Calculated properties

compound & symmetry & functional & result \\
\hline
ordered Rb$_{0.5}$K$_{0.5}$SbO$_{2}$ & C2 & r²SCAN with spin–orbit coupling & spin-orbit-induced spin splitting in the valence band 0.00 meV; CB spin splitting 0.00 meV \\
Cu1 O2 Rb5 Te1 & P4/mmm & r²SCAN+rVV10 & number of 4p electrons per rubidium atom in filled states 6.0; normalized first moment of the occupied Rb 4p projected density of states about the VBM -11.80 eV; number of 3d electrons per copper atom in filled states 9.5; normalized first moment of the occupied Cu 3d projected density of states about the VBM -1.94 eV; number of 2p electrons per oxygen atom in filled states 5.3; normalized first moment of the occupied O 2p projected density of states about the VBM -2.19 eV \\